ScGeO2N (No. 12) was studied in HSE06, where its magnetic moment equals 0.00 μB/atom.
Within r²SCAN, Th3C2NF (No. 166) is found to have a magnetic moment of 0.00 μB/atom.
Ac2SbI2 (No. 164) was studied in rev-vdW-DF2, where its magnetic moment equals 0.00 μB/atom.
Within r²SCAN, monoclinic NiCo2Se4 (C2/m) is found to have a magnetic moment of 0.00 μB/atom.
Ba2PtTiO6 (No. 225) was studied in r²SCAN, where its magnetic moment equals 0.00 μB/atom.
ZrCuSi2 (P4/nmm) was studied in PBE, where its magnetic moment equals 0.00 μB/atom.
Within r²SCAN, LaScCu2 (No. 123) is found to have a magnetic moment of 0.00 μB/atom.
LiI·H2O (Amm2) was studied in r²SCAN, where its magnetic moment equals 0.00 μB/atom.